## trigonal WMoCuAl9 (P312), substitutional Ga impurity at the Al site (site 4 of 4), 1 in 27
PET-MAD-S 1.6 (machine-learned potential) results
substitutional energy: 0.18 eV

## hexagonal NbAuAl (P-6m2), substitutional Ge impurity at the Al site, 1 in 12
HSE06 results
remark: doubtful: it includes the strain energy of another functional's geometry
substitutional energy: 0.53 eV

## L12 TiAl3 (Pm-3m), Ge substituting for Al, 1 in 24
MS-PBEl results
remark: doubtful: it includes the strain energy of another functional's geometry
substitutional energy: 0.38 eV

## rhombohedral InAlN2 (R3m), substitutional As impurity at the N site (next to 1 Al and 3 In), 1 in 16
MACE-MPA-0 (machine-learned potential) results
substitutional energy: 3.04 eV

## FeIr3 (P4/mmm), W substituting for Fe, 1 in 8
vdW-DF results
remark: doubtful: it includes the strain energy of another functional's geometry
substitutional energy: -1.37 eV

## tetragonal Cu4O3 (I41/amd), substitutional Li impurity at the Cu site (4-fold site), 1 in 16
PET-OMat-S (machine-learned potential) results
substitutional energy: -2.28 eV

## M-fergusonite lutetium orthoniobate, substitutional Sn impurity at the Lu site, 1 in 4
PBEsol results
substitutional energy: 6.70 eV

## trigonal ScZr3Zn8 (P3m1), substitutional Hf impurity at the Zr site (next to 12 Zn and 4 Zr), 1 in 9
r2SCAN+SOC results
substitutional energy: 0.23 eV

## tetragonal MoPt2Cu (P4/mmm), substitutional Nb impurity at the Mo site, 1 in 8
r2SCAN+SOC results
substitutional energy: -0.93 eV

## tetragonal Sc4BiSb2 (I-42d), substitutional Ge impurity at the Sb site, 1 in 8
PBEsol results
substitutional energy: 0.25 eV

## orthorhombic InGa4P4As (Imm2), substitutional Ge impurity at the Ga site (site 3 of 4), 1 in 12
PBEsol results
substitutional energy: 1.46 eV

## tetragonal Nb3Si2 (P4/mbm), substitutional Na impurity at the Si site, 1 in 12
r²SCAN results
substitutional energy: 4.49 eV

## SrIrCoSi2 (I-4m2), Mn substituting for Co, 1 in 5
r²SCAN results
substitutional energy: 0.21 eV

## rhombohedral Ba2NH (barium hydride nitride) (R3m), substitutional O impurity at the N site, 1 in 7
r²SCAN results
substitutional energy: -3.42 eV

## tetragonal Mg2Ga5 (I4/mmm), substitutional In impurity at the Mg site, 1 in 12
PBEsol results
substitutional energy: 0.83 eV

## triclinic Ca4TiN4 (P-1), substitutional Sc impurity at the Ti site, 1 in 4
PBEsol results
substitutional energy: 2.38 eV